First-principles data

DFT-r2SCAN gives In₃Al₂P₄As (100) (space group C2, monoclinic) (9.1 Å thick) a specific surface energy of 1.51 J/m².

vdW-DF-cx predicts that a (11-20) surface slab of MgScIr₂Ga₂ (~9 Å thick) (remark: doubtful) has an average DOS within approximately ±0.2 eV of the Fermi level of 0.438 states/eV per atom.